Computed values

1. Br-adsorbed Rh(111) (θ = 16.1 Br/nm², initially adsorbate-free surface), cell area 0.75 nm²: r²SCAN+rVV10 (remark: a rebuilt layer, which a real surface needn't reach; r2SCAN+rVV10's magnetism here may be an artefact) mean Bader charge before the modification (lifted surface Rh bonded to 6 Br of the added atoms) -0.05 e, mean Bader charge after the modification (lifted surface Rh bonded to 6 Br of the added atoms) 0.69 e
2. initially bare bixbyite Y₂O₃(111) surface at an adsorbed HBr coverage of 0.5 nm⁻², cell area 1.94 nm²: r²SCAN+rVV10 mean Bader charge before the modification (surface O bonded to 1 H of the added atoms) -1.44 e, mean Bader charge after the modification (surface O bonded to 1 H of the added atoms) -1.36 e, mean length of the intact back bonds to Y before the modification (surface O bonded to 1 H of the added atoms) 2.198 Å, mean length of the intact back bonds to Y after the modification (surface O bonded to 1 H of the added atoms) 2.400 Å